Simulation summary

- one Br atom filling a single Mo vacancy 5.0 Å beneath the Si-terminated (112) facet of tetragonal-phase MoSi$_{2}$: rev-vdW-DF2 (remark: this method missed its lab check on pure metals; metastable, as a structure with a displaced host atom lies lower) substitution energy ΔE$_{sub}$ (Br source: HBr gas minus 0.5 H$_{2}$, Mo sink: solid Mo) 6.98 eV